Calculated properties

compound  case  functional  remark  activation free energy at 25 °C (largest rise from the reactants or any earlier minimum) [kJ/mol]
aqueous cleavage of the Si-O bond of Si(OH)2-O in the ring Si(OH)2O(SiH2O)3 (a cluster model of SiO2) by water (helped by H3PO4)  3 added explicit waters, c(etchant) = 1 mol/L, associative path instead of the lowest path located  ωB97M-V/SMD//B3LYP-D4  this method missed its lab check  93.9